Computed values

Calculations on Mn at the Ti position (MnTi) (6-fold site) in Nb3Ti3Si4 [#38] (1 out of 9) with PBEsol yield a density of electronic states g(E) within roughly 0.4 eV on either side of the Fermi level of 0.462 states/eV per atom, a spin polarization near the Fermi level of 13.10 %, a total magnetization of the cell of 1.739 Bohr magnetons and a max. atomic spin moment ms of 2.030 Bohr magnetons.
With PBEsol, we obtain for Zn7Ag2Ca3 [#12] a density of electronic states g(E) within roughly 0.4 eV on either side of the Fermi level of 0.455 states/eV per atom.
With r²SCAN+rVV10, we obtain for Y2FeC2 [C2/m] a density of electronic states g(E) within roughly 0.4 eV on either side of the Fermi level of 0.476 states/eV per atom, a spin polarization near the Fermi level of -22.44 % and a max. atomic spin moment ms of 1.914 Bohr magnetons.
Calculations on Li at the Au position (LiAu) in L12 Cu3Au [#221] (1 out of 8) with r2SCAN yield a density of electronic states g(E) within roughly 0.4 eV on either side of the Fermi level of 0.278 states/eV per atom.
With PBEsol, we obtain for a neutral V vacancy in TaVN [P3m1] (27-atom cell) a density of electronic states g(E) within roughly 0.4 eV on either side of the Fermi level of 0.501 states/eV per atom.
With r2SCAN, we obtain for PtTe2 [#62] a density of electronic states g(E) within roughly 0.4 eV on either side of the Fermi level of 0.377 states/eV per atom.
Calculations on InAl3Ru4Mg8 [#44] with r2SCAN yield a density of electronic states g(E) within roughly 0.4 eV on either side of the Fermi level of 0.506 states/eV per atom and an enthalpy of mixing ΔH_mix from the P63/mmc end members Mg2RuIn and Mg2RuAl of 6.767 meV per atom.
Calculations on a neutral Zn vacancy (VZn) in Zn2Ag2Ca [#139] (cell size N_atoms = 25) with HSE06 yield a density of electronic states g(E) within roughly 0.4 eV on either side of the Fermi level of 0.379 states/eV per atom.
Calculations on a neutral Nb vacancy (Vac_Nb) (site 1 of 2) in VNb2HfN4 [#156] (cell size N_atoms = 32) with TM yield a density of electronic states g(E) within roughly 0.4 eV on either side of the Fermi level of 0.374 states/eV per atom.
With r²SCAN+rVV10, we obtain for a neutral Pd vacancy (VPd) (site 2 of 4) in Pd9FeZr2 [#123] (cell size N_atoms = 24) a density of electronic states g(E) within roughly 0.4 eV on either side of the Fermi level of 0.338 states/eV per atom, a spin polarization near the Fermi level of -25.28 %, a total magnetization of the cell of 8.79 Bohr magnetons and a max. atomic spin moment ms of 3.685 Bohr magnetons.
With HSE06, we obtain for Nb at the Cu position (NbCu) in Al3Cu2 [#164] (1 out of 18) a density of electronic states g(E) within roughly 0.4 eV on either side of the Fermi level of 0.225 states/eV per atom.
Calculations on Re2Zr13Te12 [#8] (distant dopant pair) with PBEsol yield a density of electronic states g(E) within roughly 0.4 eV on either side of the Fermi level of 0.572 states/eV per atom.